First-principles data

freestanding (001)-oriented HfO2 thin film 4 cation layers thick, cut from the ferroelectric orthorhombic Pca2_1 phase, polar c axis, 2 O replaced by 2 F apiece on each surface per 26 Å² cell, faces labeled by the as-cut polarization
functional: r2SCAN+rVV10
remark: not checked against measurements; the film left that phase as it relaxed, and what it became depends on the search
excess stress per face along the cell's 5.01 Å edge (positive if tensile): -3.37 N/m
excess stress per face perpendicular to the cell's 5.01 Å edge (positive if tensile): -4.09 N/m
magnitude of the shear excess stress per face along the cell's 5.01 Å edge: 0.01 N/m